Simulation summary

crystal & space group & functional & result \\
\hline
cubic PaNa$_{3}$Te$_{4}$ & I$\bar{4}$3m, no. 217 & r2SCAN meta-GGA & high-frequency dielectric constant 11.35 \\
SrPdP & P-6m2 & GGA-PBEsol & density 5.81 g/cc; density of states at the Fermi energy 0.43 per eV per atom \\
monoclinic MgRb$_{2}$SiSe$_{4}$ & C2, no. 5 & r²SCAN+rVV10 & density 3.59 g/cc; formation energy ΔE$_{cp}$ relative to the most competing phases 10 meV/atom; E$_{coh}$ 3.60 eV/atom \\
Y2PBr2 & R-3m & r²SCAN+rVV10, for the best-conducting or the mean polarisation & photon energy for an interband contribution of 1 to the imaginary permittivity (light polarized along the best-conducting direction or polarization-averaged) 2.35 eV; lowest plasmon energy ħω_p (highest-conductivity or averaged polarization) 1.71 eV \\
hexagonal ZnBaSi & P6$_{3}$/mmc, no. 194 & r²SCAN+rVV10 & computed electronic band gap 0.00 eV \\
ScNiSn & Pnma & r2SCAN meta-GGA & net spin moment 0.00 μB per atom \\
ScI2Cl & C2/m & r²SCAN+rVV10 & net spin moment 0.00 μB per atom \\
trigonal TiZr$_{2}$Pb$_{3}$O$_{9}$ & P3m1, no. 156 & derived from HSE06 and from r²SCAN's bands fitted to HSE06's (with spin-orbit coupling) & computed band gap including spin-orbit coupling 3.76 eV \\